Computed values

Within DSH, a neutral K-site vacancy in AgKPRb (space group P21/m) (32-atom supercell) is found to have a net spin moment of the cell of 1 μB and a largest spin moment on one atom of 0.168 μB.

ordered Mg0.75Cd0.25Te (space group Pm-3m) was studied in PBEsol+SOC, where its volume equals 26.2 Å³ per atom.